DFT results

RPBE//r2SCAN+rVV10 predicts that the reaction GeH4(g) → GeH3* + H* (dissociative adsorption) at the two atoms of one dimer (bare Ge and bare Ge) on clean Ge(001)-2×1, strained by −1.5% in its plane (2.48 nm² cell) (remark: not checked against measurements) has an adsorption energy of the reactant before it reacts (negative values mean binding) of 0.19 eV and a reaction energy ΔE, separated reactants → product of -0.93 eV. rev-vdW-DF2//r2SCAN+rVV10 gives the reaction O-H* + SiH2(NHtBu)2 → O-SiH(NHtBu)2* + H2 (first ligand exchange) on α-cristobalite SiO2(101) at a hydroxyl coverage of 4.9 nm⁻² (one OH per silanol Si) (1.63 nm² cell) (remark: not checked against measurements) a ΔE_ads of the pre-reaction complex (negative when bound) of -1.16 eV, a reaction energy from separated reactants to separated products of -1.99 eV, a relative energy of the adsorbed product state before desorption (separated reactants = 0) of -2.04 eV and a gaseous product desorption energy of 0.05 eV.